Calculated properties

Q: What does DFT (PBEsol) give for monoclinic CuAlW2O8 (P2)?
A: The V/N is 10 Å³ per atom.

Q: What does DFT (PBE) give for rhombohedral Li2TiMoO6 (R3) (ε_biax = +3% in the (11-20) plane, all other strains zero)?
A: The average nearest-neighbour interatomic distance is 1.867 Å, the shortest bond length from Mo to its first coordination sphere is 1.791 Å and the longest Mo–X distance (X = first-shell neighbor) is 1.803 Å.

Task: estimate the DFT-LDA result for hexagonal TiSiO4 (P-6m2) (under uniaxial strain of +3% in the [1-100] direction, other dimensions fixed) (remark: doubtful).
Answer: hole conductivity effective mass (directional harmonic mean) 1.701 m_0

Q: What does DFT (PBEsol) give for Pt5Pd3Si8 (Pm) (+2% uniaxial strain along [001])?
A: The density of electronic states g(E) within roughly 0.4 eV on either side of the Fermi level is 0.269 states/eV per atom, the strain energy is 3.183 meV atom⁻¹ and the uniaxial stress (tension positive) is 3.331 GPa.

Q: What does DFT (PBEsol) give for rhombohedral Li2Ni3SbO8 (R-3m) (+1.5% (0001) biaxial strain)?
A: The density of electronic states g(E) within roughly 0.4 eV on either side of the Fermi level is 0.407 states/eV per atom, the spin polarization near the Fermi level is 87.70 %, the maximum local spin moment is 0.735 μ_B, the strain energy is 2.860 meV atom⁻¹ and the average in-plane stress (tensile positive) is 3.314 GPa.

Q: What does MACE-MPA-0 (machine-learned potential) give for orthorhombic Ag2Ta2P3Cl3 (Amm2) (remark: without LO-TO splitting)?
A: The top zone-centre optical mode is 344 1/cm.

Task: estimate the PBE0@PBE result for rhombohedral LiBiO3 (R-3c) (lattice fixed to that of LiNbO3).
Answer: theoretical bandgap 3.2 eV
In experiments on unstrained LiBiO3 (Pccn), the optical gap is 1.7 eV (diffuse reflectance).

Q: What does DFT (PBE) give for Si2C3 (R3m)?
A: The density of electronic states g(E) within roughly 0.2 eV on either side of the Fermi level is 0.099 states/eV per atom.

Q: What does DFT (PBEsol) give for trigonal Ga2NP (P3m1) (-1.2% (0001) biaxial strain)?
A: The density of electronic states g(E) within roughly 0.2 eV on either side of the Fermi level is 0.086 states/eV per atom, the strain energy is 3.394 meV atom⁻¹ and the average in-plane stress (tensile positive) is -2.907 GPa.

Q: What does DFT (PBEsol) give for rhombohedral ScZnAlO4 (R3m)?
A: The heat of formation is -2.5 eV/atom.

Q: What does DFT (PBEsol) give for tetragonal Pb2HfZrO6 (P4/mmm)?
A: The V/N is 14 Å³ per atom.

Task: estimate the MACE-MPA-0 (machine-learned potential) result for tetragonal Cu6InSn (P4/mmm).
Answer: Hill shear modulus 39.17 GPa, isotropic Young's modulus in the Voigt–Reuss–Hill (VRH) scheme 105.1 GPa, C11 147.2 GPa, C12 92.91 GPa, C13 92.52 GPa and C33 147.1 GPa